Calculated properties

Q: What does r2SCAN+rVV10 give for the reaction InCl(g) → InCl* (adsorption of a growth species) on clean (110)-oriented GaAs surface (1.35 nm² cell) (remark: not checked against measurements)?
A: The reaction energy for adsorption (negative if exothermic) is -1.61 eV.

Q: What does r2SCAN-D4/SMD//B3LYP-D4 give for the Si-Si bond-breaking attack of HF2⁻(aq) on the SiF3-SiH2F cluster model of silicon (3 further explicit waters, etchant at 1 mol/L, associative path) (remark: this method missed its lab check)?
A: The free energy of the pre-reaction complex with respect to the isolated reactants at 25 °C is 21.3 kJ/mol, the ΔG_TS1 referenced to the separate reactants (Si–O bond making and H transfer, T = 25 °C) is 22.7 kJ/mol, the G(first intermediate, adduct) − G(separated reactants) at 25 °C is -12.6 kJ/mol, the Gibbs energy of the second transition state relative to the separated reactants (Si-F forms, Si-O breaks and 3 H transfers, 25 °C) is 11.5 kJ/mol, the free energy of intermediate 2 (an adduct) with respect to the isolated reactants at 25 °C is -33.5 kJ/mol and the G(TS3) − ΣG(isolated reactants) for Si–F bond making with H transfer at 25 °C is -16.1 kJ/mol.

Q: What does LDA on rescaled PBEsol geometries give for the open step along [11-2] on the Ti-ended (111) surface of TiN [Fm-3m] (unreconstructed, one layer high, from the vicinal (7 11 9) surface with terraces 13.4 Å wide, lowest-energy edge termination in PBEsol at midway chemical potentials, whose least coordinated atom is Ti with 3 neighbours, with 1 more N atom per period than the crystal and its terraces would have) (remark: the same calculation in r2SCAN+rVV10 missed its lab check; the unreconstructed terrace may be unstable against steps)?
A: The step energy per repeat unit at the midpoint of the pure-element chemical potential limits is -1009 meV, the step energy per unit length at chemical potentials midway between the pure-element limits is -197.0 meV/Å, the step energy per repeat unit under Ti-rich conditions (Δμ_Ti = 0 relative to elemental Ti) is 1169 meV and the step energy per repeat unit under N-rich conditions (Δμ_N = 0 relative to elemental N) is -3187 meV.

Task: estimate the rev-vdW-DF2//r2SCAN+rVV10 result for the etch step (*Ge)2(*GeH)Ge(NH2) + HF(g) → (*Ge)2GeF(NH2) + *GeH2 (HF breaking the Ge-Ge dimer bond) on (2×1)-reconstructed Ge(100) surface with each dimer atom capped by a single H (1.28 nm² cell) (remark: not checked against measurements).
Answer: energy of adsorption before reaction (negative = favourable) -0.75 eV and ΔE (separated reactants → product) -0.50 eV

Q: What does rev-vdW-DF2 give for a supported Ti_2 cluster on a single layer of MoSe2 (lowest form found, unreacted with the surface) (remark: the same calculation in r2SCAN+rVV10 missed its lab check)?
A: The island binding energy per atom with respect to well-separated adatoms (> 0 if bound) is 0.61 eV, the detachment energy of one atom to an isolated adatom is 1.22 eV, the excess energy per atom relative to the bulk metal is 2.59 eV and the binding energy per atom relative to free atoms (positive = bound) is 2.79 eV.

Q: What does r2SCAN+rVV10//rev-vdW-DF2 give for the reaction Ti(N(CH3)2)3(Cp)* → Ti(CH3NCH2)(N(CH3)2)2(Cp)* + H* on Si-terminated C54-TiSi2(111) precovered with 8.8 Cl per nm² (1.82 nm² cell) (remark: the same calculation in rev-vdW-DF2 missed its lab check on clean surfaces' barriers; the surface itself rearranges; counts from the reactant's rearranged layer; may include a further rebuilding of the surface; only an estimate, as no saddle converged; it binds differently on the clean surface)?
A: The ΔE_TS relative to the clean surface (gas-phase reference for both) is -0.28 eV.

Task: estimate the HSE06 on r2SCAN geometries result for an O atom (bonded to 1 Ga and 3 Zn; 3.25 Å from the defect) at interstitial H (charge +1; as a hydroxyl; nearest metals Zn at 2.3 Å, Zn at 2.5 Å, Ga at 2.6 Å, Zn at 2.8 Å and Ga at 2.9 Å) in gallium zinc oxide (amorphous, 1 Ga per 2 Zn) (remark: such values missed their lab check; a learned potential made the glass; includes a lasting rearrangement of the glass).
Answer: C_Q (e²qQ/h) of ¹⁷O 2.66 MHz

Task: estimate the ωB97M-V/SMD//B3LYP-D4 result for the Si–C bond-breaking reaction of SiF3-C(SiH3)3 (a cluster modeling SiC or SiCO) with F⁻ in water (3 further explicit waters, etchant at 1 mol/L, associative path) (remark: this method missed its lab check).
Answer: product-complex free energy at 25 °C, referenced to the free reactants -102.5 kJ/mol

Task: estimate the r²SCAN result for a Ga atom (bonded to 5 O; 3.75 Å from the defect) at interstitial H (charge -1; as H on metal; nearest metals Ga at 1.7 Å, In at 1.9 Å, In at 2.9 Å, In at 3.2 Å and Ga at 3.6 Å) in indium gallium oxide (amorphous, 2 In per 1 Ga) (remark: not checked against measurements; a learned potential made the glass; usually not the lowest form at this charge; without the cell's charged background, about 0.2 eV higher per unit of positive charge; with the core hole its sign may differ).
Answer: ΔE_B(Ga 1s, initial state) with respect to the pristine-film Ga average 0.08 eV and Ga 1s binding energy shift without final-state effects, relative to the same atom in the absence of the defect 0.03 eV

Task: estimate the PBEsol ΔSCF on r2SCAN+rVV10 geometries result for an Al atom (in AlClHO; bonded to O and Cl, and to 2 O of the surface) of the adsorbed product of the step O-AlMeCl* + H2O → O-AlCl(OH)* + CH4 (earlier: AlMe2Cl monomer binds at O-H and loses Me as CH4) on hydroxylated hexagonal La2O3(0001), with 10.0 OH per nm² (coverage 0.83 per nm²) (remark: its lab check passed, but had no case like this; one of several forms of this termination; the surface is metastable, as it has a lower form; its calibration, in a metal, may not carry over; the product may have lower forms; a little less sure, as it converged slowly).
Answer: BE(Al 2p3/2) relative to E_vac of the surface prior to adsorption (single-line experimental calibration) 77.28 eV

Q: What does ωB97X-D3(BJ) give for the gas-phase oxidative addition Ru(CH3)Cp(CO) + CH4 → RuH(CH3)2Cp(CO) (remark: a species has a lower, rearranged form; the path may end in a higher isomer of the product)?
A: The Δ_rS(298 K, 1 bar) is -158.4 J/(mol K) and the zero-point energy difference (products minus reactants) is 9.6 kJ/mol.

Q: What does r²SCAN give for Ga diffusion via vacancies in vanadium(III) nitride [P-6m2] (on N's site, paired with a vacancy of N) (remark: not checked against measurements; a structure wasn't relaxed in its final electronic state; an upper bound; activation energies built on it missed their lab check)?
A: The barrier to migration parallel to the (001) plane is 3.39 eV, the upper bound on the migration barrier for three-dimensional diffusion is 4.40 eV and the highest saddle-point energy for solute jumps, relative to the most stable solute–vacancy pair is 1.02 eV.

Task: estimate the HSE06-D3(BJ)//r2SCAN+rVV10 with a ωB97M-V cluster correction result for the reaction O-H* + ReF6 → O-ReF5* + HF (first ligand exchange) on hydroxylated α-cristobalite SiO2(101) with 4.9 single silanols per nm² (1.63 nm² cell) (remark: not checked against measurements).
Answer: ΔE_ads before reaction (negative if bound) -0.35 eV, ΔE_rxn from the separated reactants to the separated products -0.47 eV, pre-desorption reaction energy, from separated reactants to adsorbed products -0.32 eV and E_des (product) -0.15 eV

Q: What does r2SCAN+rVV10 on r2SCAN geometries give for the recoil ejection of AlF from the surface of F-modified Al(110) (2.2 F nm⁻² added to the bare surface) (kick along the outward normal to the group AlF as a whole, which has 7 Al-Al bonds to the surface and whose Al lies 1.67 Å below the highest atom, 0.90 nm² cell at 0 K) (remark: the same calculation in r2SCAN missed its lab check on differences between elements' cohesive energies)?
A: The E_removal (neutral AlF to infinite separation, unrelaxed) is 2.44 eV.

Task: estimate the r²SCAN result for rock salt GaN with Ca on 4.17% of the cation sites and Sn on 4.17% of the cation sites (stress-free, one quasi-random Ga44Ca2Sn2N48 cell) (remark: the same calculation in r2SCAN+rVV10 missed its lab check).
Answer: energy above the wurtzite phase 836.8 meV per formula unit

Task: estimate the ωB97M-V//r2SCAN+rVV10 result for SiF4 adsorbed on bare β-Ga2O3(010) (coverage 0.73 per nm², intact) (remark: not checked against measurements; the surface is metastable, as it has a lower form; at best metastable, as a reacted form is lower in r2SCAN+rVV10).
Answer: adsorption energy (negative if bound) -2.25 eV

Q: What does r2SCAN+rVV10 give for an originally bare a-Al2O3 slab with 0.9 S atoms/nm² substituted on O sites (1.11 nm² cell) (remark: one patch of a glass that a learned potential made)?
A: The surface-modification-induced change in vacuum level relative to the electrostatic potential at the slab center is 0.22 eV.

Task: estimate the HSE06 on r2SCAN geometries result for the nearest metal to an H on metal at an O vacancy holding one H (charge +1) in indium gallium oxide (amorphous, 1 In per 5 Ga) (remark: such values missed their lab check; a learned potential made the glass; some sites aren't minima in HSE06; some sites include a lasting rearrangement of the glass).
Answer: magnitude of the ⁷¹Ga quadrupole coupling constant C_Q, averaged over 24 sites where the metal is Ga 19.6 MHz, smallest absolute ⁷¹Ga NQCC (C_Q) across 24 sites where that atom is Ga 7.3 MHz, maximum magnitude of C_Q(⁷¹Ga) over 24 such Ga sites 37.3 MHz, 1σ spread in the absolute ⁷¹Ga quadrupole coupling constant C_Q across 24 sites where the atom is Ga 7.5 MHz, mean absolute ⁷¹Ga quadrupolar coupling constant C_Q for the 16 GaO_3H_1 sites 20.5 MHz and mean absolute ⁷¹Ga quadrupolar coupling constant C_Q for the 8 GaO_4H_1 sites 17.7 MHz

Task: estimate the PBEsol on HSE06 geometries result for substitutional As on the Si site neighboring substitutional vanadium on the Si site in 4H-carborundum (4H polytype, charge 0, spin 1, on the hexagonal site of Si and the quasi-cubic site of Si, about Cs symmetry).
Answer: sum of As atomic spin populations 0.02 electrons, sum of C atomic spin populations 0.10 electrons, sum of Si atomic spin populations 0.19 electrons and sum of V atomic spin populations 1.69 electrons

Task: estimate the r2SCAN+rVV10 result for a free-standing (100) slab of polar orthorhombic (Pca21) ZrO2 with 6 cation layers (polar axis c, 1×2 cell, bare, doped with 1 Mg for Zr and 1 O vacancy per 51 Å² cell, dopants in the second cation layer) (remark: this method missed its lab check; the doped film is only metastable with the dopants in the middle; includes a rearrangement of a face with the dopants in the middle).
Answer: dopant segregation energy referenced to the mid-film site, negative when segregation is favored -0.638 eV per Mg

Q: What does r2SCAN ΔSCF on r2SCAN+rVV10 geometries give for a C atom (in C4F3; bonded to 2 C, and to N of the surface) of reacted hexafluorobutadiene (split into 3 × F (on Al) and C4F3 (on Al and N)) on clean (10-10) surface of AlN (coverage 1.08 per nm²) (remark: not checked against measurements; other products may be lower; less sure, as electrons probably drifted into a level that the hole pulls down)?
A: The C 1s CLS vs. gaseous C4F6 (C bonded to 2 C and F) is -2.80 eV and the final-state (screening) part of the C 1s shift (relative to C bonded to 2 C and F in gaseous C4F6) is -2.26 eV.

Q: What does LAK on r2SCAN geometries give for an In atom (bonded to 6 O; 3.57 Å from the defect) at interstitial H (charge -1; as H on metal; nearest metals Zn at 1.7 Å, In at 1.9 Å, In at 2.3 Å, In at 3.1 Å and In at 3.4 Å) in indium zinc oxide (amorphous, 5 In per 1 Zn) (remark: such values missed their lab check, which had only other elements; a learned potential made the glass; usually not the lowest form at this charge)?
A: The ¹¹⁵In NMR quadrupolar coupling parameter C_Q is 168 MHz.

Q: What does rev-vdW-DF2 give for the formation of SiCl2SiCl3* and Cl* from Si2Cl6* on the Co/Si-terminated CoSi(100) slab at an initial coverage of 13.7 Si* per nm² (1.17 nm² cell) (remark: this method missed its lab check on clean surfaces' barriers; it binds differently on the clean surface)?
A: The ΔE_TS relative to the clean surface (gas-phase reference for both) is 1.35 eV.

Task: estimate the r²SCAN result for Ti on Hf's site near the interface of monoclinic HfO2(001) on amorphous SiO2 (0.8 Å into the monoclinic HfO2 from interface 2, at a site bonded to 7 O) (remark: one site in one model; the same calculation in HSE06 missed its lab check).
Answer: E_t − E_V (0/-1, m-HfO2) 4.09 eV